First-principles data

Q: What does r2SCAN give for Fe3Al2B2 [No. 65] (remark: the magnetic order is undecided)?
A: The largest local moment is 1.78 μ_B, the Js is 0.00 T, the spin polarization ratio at the Fermi energy (absolute value) is 0.00 % and the energy advantage of parallel spin alignment over the best alternative arrangement is -1 meV per magnetic atom.

Q: What does r2SCAN+U give for CsRb2MoO5 [No. 140]?
A: The largest local moment is 0.93 μ_B, the Js is 0.00 T and the energy advantage of parallel spin alignment over the best alternative arrangement is -11 meV per magnetic atom.

Q: What does r2SCAN+rVV10 give for Ag2MnSiO4 [No. 31]?
A: The largest local moment is 3.98 μ_B, the Js is 0.00 T and the energy advantage of parallel spin alignment over the best alternative arrangement is -1 meV per magnetic atom.

Task: estimate the r2SCAN result for V2GeAs [No. 11].
Answer: largest local moment 1.69 μ_B, Js 0.00 T and spin polarization ratio at the Fermi energy (absolute value) 0.00 %

Task: estimate the r2SCAN result for SrNbF6 [No. 166] (remark: the magnetic order is undecided).
Answer: largest local moment 0.49 μ_B, Js 0.07 T and energy advantage of parallel spin alignment over the best alternative arrangement 0.0 meV per magnetic atom

Task: estimate the r2SCAN result for W2Co3Ru3 [No. 187].
Answer: largest local moment 1.36 μ_B, Js 0.00 T, spin polarization ratio at the Fermi energy (absolute value) 0.00 % and energy advantage of parallel spin alignment over the best alternative arrangement -77 meV per magnetic atom

Q: What does r2SCAN+rVV10 give for K2Ca6As [No. 164]?
A: The largest local moment is 0.03 μ_B, the Js is 0.01 T, the spin polarization ratio at the Fermi energy (absolute value) is 12 % and the energy advantage of parallel spin alignment over the best alternative arrangement is 17 meV per magnetic atom.

Task: estimate the r2SCAN result for Sc5Co4Ni4Si2 [I41/a].
Answer: largest local moment 1.27 μ_B, Js 0.21 T, spin polarization ratio at the Fermi energy (absolute value) 12 % and energy advantage of parallel spin alignment over the best alternative arrangement 6 meV per magnetic atom

Q: What does r2SCAN give for Tl4Ru4O13 [No. 216]?
A: The largest local moment is 0.97 μ_B, the Js is 0.00 T, the spin polarization ratio at the Fermi energy (absolute value) is 0.00 % and the energy advantage of parallel spin alignment over the best alternative arrangement is -11 meV per magnetic atom.

Q: What does r2SCAN+rVV10 give for inverse Heusler Sc2FeSi?
A: The largest local moment is 1.66 μ_B, the Js is 0.00 T and the energy advantage of parallel spin alignment over the best alternative arrangement is -26 meV per magnetic atom.

Q: What does r2SCAN give for Mo3Fe3GeP2 [P-62m]?
A: The largest local moment is 2.06 μ_B, the Js is 0.00 T, the spin polarization ratio at the Fermi energy (absolute value) is 0.00 % and the energy advantage of parallel spin alignment over the best alternative arrangement is -57.6 meV per magnetic atom.

Q: What does r2SCAN+rVV10 give for Cd4MnTeSe4 [I-4] (remark: the magnetic order is undecided)?
A: The largest local moment is 4.31 μ_B, the Js is 0.20 T and the energy advantage of parallel spin alignment over the best alternative arrangement is -4 meV per magnetic atom.

Q: What does r2SCAN+U give for FeVO3 [R-3]?
A: The largest local moment is 3.87 μ_B, the Js is 0.69 T and the energy advantage of parallel spin alignment over the best alternative arrangement is -181.7 meV per magnetic atom.
Experimentally, FeVO3 (phase not stated) has a saturation moment per atom of 0.03 μB (4.2 K, at 11 kG, weak net moment, vibrating coil magnetometer).

Q: What does r2SCAN give for Ti12Co14Al33 [No. 123]?
A: The largest local moment is 0.58 μ_B, the Js is 0.06 T and the spin polarization ratio at the Fermi energy (absolute value) is 29 %.

Q: What does r2SCAN give for W2Co [No. 136]?
A: The largest local moment is 1.62 μ_B, the Js is 0.45 T, the spin polarization ratio at the Fermi energy (absolute value) is 11 % and the energy advantage of parallel spin alignment over the best alternative arrangement is 6 meV per magnetic atom.

Task: estimate the r2SCAN+U result for W2O5 [No. 10].
Answer: largest local moment 0.66 μ_B, Js 0.00 T, spin polarization ratio at the Fermi energy (absolute value) 0.00 % and energy advantage of parallel spin alignment over the best alternative arrangement -11 meV per magnetic atom